r2SCAN on r2SCAN+rVV10 geometries predicts that a free-standing (101) film of 8 cation layers cut from polar orthorhombic (Pca21) Hf0.5Zr0.5O2 (polar axis c, Hf and Zr in alternate planes, at -3% biaxial strain, bare) (remark: not checked against measurements; includes the effect of the field from its faces' net charge; it may have no barrier to the lower form; only metastable) has a surface excess energy per unit area, averaged over both sides and referenced to the equally strained crystal of 1.983 J/m^2 and a total energy referenced to the zero-strain bulk monoclinic phase (space group P21/c) of 681.1 meV per cation.
r2SCAN on r2SCAN+rVV10 geometries gives the 5-cation-layer free-standing R3 HfO2(111) slab (indexed on a 5.1 × 5.1 × 5.1 Å cell, with 2 × (O replaced by 2 F) on each face per 44 Å² cell, faces named by its polarization as cut) (remark: not checked against measurements; the film left that phase as it relaxed, and what it became depends on the search) a surface excess energy per unit area, averaged over the top and bottom surfaces and referenced to the crystal and free HF and H2O at 0 K of -0.647 J/m^2, a formation energy relative to bulk monoclinic P21/c and gas-phase HF and H2O at 0 K of 25.7 meV per cation and a vacuum level step across the film (positive-polarization side minus negative-polarization side) of 0.00 eV.
HSE06 on r2SCAN+rVV10 geometries predicts that a free-standing (001) film of 3 cation layers cut from polar orthorhombic (Pca21) ZrO2 (polar axis c, bare) (remark: not checked against measurements; includes the effect of the field from its faces' net charge; it may have no barrier to the lower form; only metastable) has a surface excess energy per unit area relative to the parent crystal, averaged over both sides of 2.065 J/m^2 and a total energy relative to the bulk m-phase (P21/c) of 1209.7 meV per cation.
r2SCAN+rVV10 predicts that an isolated GaN(0001) slab of 6 cation planes built from the P6_3mc wurtzite phase (2×2 cell, with 1 × (Cl⁻ added on the positive face and H⁺ added on the negative face) per 35 Å² cell) (remark: not checked against measurements; unsure, as the film's gap is nearly or fully closed in r2SCAN+rVV10; without spin, though a triplet is lower in r2SCAN+rVV10; includes the effect of the field from its faces' net charge; it may have no barrier to the lower form; only metastable) has a slab energy in excess of the bulk crystal and free HCl at 0 K, divided by the total area of both surfaces of 2.169 J/m^2, an energy with respect to bulk wurtzite (P63mc) and gas-phase HCl at 0 K of 396.4 meV per cation, a formation energy per pair of surface charges from the clean film and HCl (negative when energetically favoured) of -5.863 eV and a ΔE above the lowest-energy configuration found for the same film of 67 meV per cation.